Simulation summary

Zn3MgS2Se2 [R3m] by HSE => energy of formation -0.8 eV per atom
Cd6Zn2SSe7 [P3m1] by BEEF-vdW => energy of formation -0.6 eV per atom
Ga2In2P3Sb [Cmm2] by r²SCAN+rVV10 => energy of formation -0.3 eV per atom
potassium trichloride (KCl3) [R-3m] by GGA-PBEsol => energy of formation -1.1 eV per atom
Au2AsPO8 [C2] by r²SCAN+D3(BJ) => energy of formation -1.1 eV per atom
Zn2HgCd2S5 [R3m] by r²SCAN => energy of formation -0.7 eV per atom
Cd2GeSiBi4 [I-4] by PET-MAD-S 1.6 (machine-learned potential) => energy of formation 0.1 eV per atom
Mo4S3Se2Te3 [P3m1] by rev-vdW-DF2 => energy of formation -0.6 eV per atom